First-principles data

| Compound | Symmetry | System | Theory | Lowest optical phonon at the zone centre (negative if imaginary) [cm⁻¹] |
|---|---|---|---|---|
| tetragonal Cd₂SeTe | P4̄m2 | +1% (001) biaxial strain | PET-MAD-S 1.6 (machine-learned potential) | 33.66 |